DFT results

We ran GGA-PBEsol on the band of the antisymmetric C-H stretch of CH3 bonded to three Mo (one mode per cell) at the reacting site after the step Pt(MeCp)Me3 → Pt(MeCp)Me2* + Me* on bare Mo(110) (1.1 nm² cell) (remark: other bonds also changed, which the equation doesn't show; the product may have lower forms) and found that its mean length of the stretching bonds is 1.144 Å.
When the aqueous cleavage of the Hf-O bond of Hf(OH)3-OHf(OH)3 (a cluster model of HfO2) by acid hydrolysis with H3O⁺ (6 further explicit waters, etchant at 1 mol/L, hydrolysis) is calculated with ωB97M-V/SMD//B3LYP-D4 (remark: this method missed its lab check; includes the metal's uptake of water; the metal may hold too few waters; forms with a further bridge, which can be much lower, were left out), the Gibbs energy of the reactant complex relative to the separated reactants (25 °C) is -161.6 kJ/mol, the Gibbs energy of the transition state relative to the separated reactants (Hf-O breaks, 25 °C) is -99.3 kJ/mol and the Gibbs energy of the product complex relative to the separated reactants (25 °C) is -130.4 kJ/mol.
We ran PBEsol (partly with r2SCAN force constants) + T-matrix on an Ag atom occupying an Al lattice site in α-Al<sub>2</sub>O<sub>3</sub> (R-3c, #167) (charge state -2, Ag relaxed off-center) (remark: not checked against measurements; the defect's scattering is probably a little low; a charged defect's resonance can depend on the cell's size) and found that its lowest resonant phonon-scattering frequency (sharp or broad, from the scattering phase shifts) is 2.5 THz.
We ran r2SCAN meta-GGA on a regular Zn–O bond near the a-Al<sub>2</sub>O<sub>3</sub>/ZnO(11-20) interface (0.1 Å into the ZnO from interface 1, total charge 0, reaction: Zn-O + H2 → Zn-H + H-O) (remark: one path at one site in one model; the reactants have a lower arrangement; not checked against measurements) and found that its energy of the initial state relative to the neutral site alone and H2 in the gas is 2.29 eV.
When Ti–ligand bond scission on N/Ti-terminated TiN(100) (Ti(cyclo[CCHCHCHCH])* → Ti* + cyclo[CCHCHCHCH]*) is calculated with harmonic transition-state theory on RPBE//rev-vdW-DF2, the log10 of the forward rate constant in s⁻¹ (200 °C) is -17.2, the log10 of the forward rate constant in s⁻¹ (300 °C) is -11.8, the log10 of the forward rate constant in s⁻¹ (400 °C) is -8.1 and the log10 of the backward rate constant in s⁻¹ (300 °C, per site at unit coverages) is 13.1.
When the F-43m phase of GaAs with Sn-for-As substitution at 6.25% of the As positions (doping level 1.4×10²¹ cm⁻³) (periodically doped with neutral impurities, r2SCAN cell parameters from before doping, excluding SOC) is calculated with TASK on r2SCAN geometries (remark: not checked against measurements), the Fermi level below the valence band edge (undoped host with as many holes in jellium) is 0.362 eV.
We ran harmonic transition-state theory on r2SCAN+rVV10//rev-vdW-DF2 on the TiSi<sub>2</sub>(111) surface reaction Ti(CH<sub>3</sub>)Cl<sub>3</sub>* → Ti(CH<sub>3</sub>)Cl<sub>2</sub>* + Cl* (C54 structure, Si-terminated slab, 5.9 at./nm² of preadsorbed I) (surface cell area 1.36 nm²) (remark: the same calculation in rev-vdW-DF2 missed its lab check on clean surfaces' barriers; the layer has a lower arrangement that the search missed; any barrier to entering the layer is left out; may be too fast, as any rise to the separated fragments isn't counted) and found that its log10 of the reaction probability per collision from the gas (300 °C, if the layer doesn't block it) is -4.4.
We ran r2SCAN meta-GGA on Ti-site Hf in amorphous Ti<sub>47</sub>N<sub>33</sub>O<sub>20</sub> (site-averaged) (remark: a learned potential made the glass) and found that its Bader charge of Hf is 2.03 e, its Bader volume of Hf is 11.2 Å³, its magnetic moment of Hf is 0 μB and its distance from Hf to its nearest atom is 2.10 Å.